At the DFT-PBE level, magnesium metagermanate (001) (space group C2/m, #12) (11.9 Å film) shows an average nearest-neighbor distance ⟨d_NN⟩ of 1.875 Å, a height difference between the highest and lowest nuclei in the film of 10.33 Å and a minimum nearest-neighbour distance of 1.810 Å.
At the DFT (LDA) level, ordered In0.5Al0.5Sb (11-20) (space group R3m, #160) (11.1 Å film) shows an average nearest-neighbor distance ⟨d_NN⟩ of 2.681 Å, a height difference between the highest and lowest nuclei in the film of 9.677 Å and a minimum nearest-neighbour distance of 2.638 Å.
At the PBE0 level, tetragonal double perovskite Sr2GaSbO6 (100) (11.0 Å film) shows an E_vac − E_VBM of 7.4 eV.
According to DFT-r2SCAN, KAgBr2 (10-10) (space group P-3m1, #164) (11.0 Å film) has a surface energy γ of 0.2 J/m^2.
At the DFT-PBE level, tungsten incorporated on the titanium sublattice (next to 2 C and 4 N) in Ti5CN4 (space group I4/m, #87) (1 in 15) shows a density of states within about 0.4 eV of the Fermi energy of 0.411 states/eV per atom.
According to r2SCAN+D4, monoclinic sodium hydroxide (010) (6.7 Å film) (remark: doubtful: it includes the strain energy of another functional's geometry) has a surface energy γ of 0.6 J/m^2.
At the DFT (LDA) level, Ta2PdS6 (space group C2/m, #12) shows a density of states within about 0.4 eV of the Fermi energy of 0.151 states/eV per atom.
At the DFT (LDA) level, a (110) film of GaN (about 8 Å thick) shows an E_vac − E_VBM of 6.0 eV.
According to PET-MAD-S 1.6 (machine-learned potential), a 2D sheet of HfZrPtS6 has a highest zone-center phonon frequency of the computed cell of 326.3 cm⁻¹.
According to DFT-PBEsol, PtNiSi2 (space group Pmc2_1, #26) has a cell parameter a of 3.447 Å, a cell parameter along the b axis of 5.778 Å, a lattice parameter c of 5.344 Å, a crystal density of 9.671 g/cm^3, an average nearest-neighbor distance ⟨d_NN⟩ of 2.317 Å and a minimum nearest-neighbour distance of 2.296 Å.
At the DFT-PBE level, a neutral N interstitial in rock-salt HfN (space group Fm-3m) (32-atom cell) shows a density of states within about 0.4 eV of the Fermi energy of 0.292 states/eV per atom.
According to r2SCAN+rVV10, a sheet of Tl2O (space group R-3m) (2 layers) has a conduction-band effective mass of 0.16 m₀.
At the rSCAN level, neutral antisite silicon on the germanium sublattice (site 1 of 3) in ordered Ge0.375Si0.625 (space group R3m, #160) (32-atom cell, Ge-rich) (remark: doubtful: it includes the strain energy of another functional's geometry) shows a formation enthalpy of -0.1 eV.
According to DFT-r2SCAN, oxygen incorporated on the nitrogen sublattice (site 2 of 4) in HfZr5N6 (space group P2/m, #10) (1 in 12) has a density of states within about 0.4 eV of the Fermi energy of 0.319 states/eV per atom.
At the DFT-PBEsol level, a neutral gallium self-interstitial in GaNb4Se8 (space group F-43m, #216) (26-atom cell) shows a max. displacement of host atoms of 0.293 Å.
According to DFT-r2SCAN, Ta substituting for Nb (site 2 of 3) in WNb3 (space group Pmmm) (under -0.8% of biaxial strain in the (100) plane ({110} on the underlying cubic axes), 1 in 24) has a density of states within about 0.4 eV of the Fermi energy of 0.974 states/eV per atom.
According to DFT-PBEsol, a thin (110)-oriented layer of boron phosphide (about 10 Å thick, with N for the outermost P) has an average nearest-neighbor distance ⟨d_NN⟩ of 1.765 Å, a separation of the outermost nuclei along the surface normal of 6.982 Å and a minimum distance d_min from a substitution site to any atom in the rest of the slab of 1.537 Å.
According to PBE+rVV10L, wurtzite aluminum phosphide (11-20) (space group P6_3mc, #186) (7.8 Å film) has a theoretical energy gap of 1.9 eV. Experimentally, bulk AlP (zincblende, F-43m) has a band gap of 2.43 eV (300 K, indirect).
According to DFT-PBE, O3-NaTiO2 (space group R-3m, #166) (remark: doubtful) has a spin polarization near the Fermi level of 13.93 % and a maximum site-projected spin moment of 0.275 Bohr magnetons.
At the DFT-PBEsol level, Te3Se (space group Im-3m, #229) shows a bulk modulus of 63 GPa.
At the r2SCAN+D3(BJ) level, a sheet of SiSSe (space group P3m1) (3 layers) shows a harmonic average of the effective mass of holes over crystal directions of 0.402 m₀.
According to DFT-PBE, niobium dioxide (space group I4_1/a, #88) has a cell parameter a of 9.714 Å and a lattice parameter c of 6.042 Å.
According to DFT-r2SCAN, HgZn3S2Se2 (space group Pmm2, #25) has a cell parameter a of 3.966 Å, a cell parameter along the b axis of 3.991 Å and a lattice parameter c of 11.44 Å.
According to DFT-PBE, Ti2Zn5Rh (space group I4/mmm, #139) has an atomic volume of 15 A^3/atom.